Simulation summary

| Compound | Case | Functional | Remark | E<sub>seg</sub>,min (from a bulk Ru substitutional site, negative if bound) [eV] |
|---|---|---|---|---|
| cobalt impurity at the CSL Σ7 (21-30)[0001] symmetric tilt boundary in close-packed hexagonal ruthenium | 1 solute atom per 0.61 nm² | r2SCAN | this method missed its lab check | -0.58 |